{"compound": "Σ5 (310)[001] symmetric tilt coincidence-site-lattice boundary in CsCl-type NiAl with Si occupying the Al site", "system": "Γ = 1/0.78 atoms/nm²", "method": "DFT (PBEsol)", "remark": "not checked against measurements", "solute segregation energy to the energetically preferred site from a substitutional site in bulk NiAl (negative if bound) [eV]": -0.23}